Simulation summary

amorphous SiO2 surface carrying 4.1 × 10¹⁴ OH/cm², band of the antisymmetric deformation of CH3 bonded to N (2 modes per cell) at the reacting site after the step (O)2Hf(NEtMe)2* + H2O → (O)2Hf(NEtMe)(OH)* + HNEtMe (earlier: Hf(NEtMe)4 binds at O-H and loses NEtMe as HNEtMe, then the grafted group loses NEtMe as HNEtMe to another O-H), simulation cell of 1.5 nm² by rev-vdW-DF2 (remark: such values missed their lab check in r2SCAN+rVV10; one small patch, and a learned potential made the glass; the product may have lower forms) -> intensity-weighted band centre (harmonic) 1433 cm^-1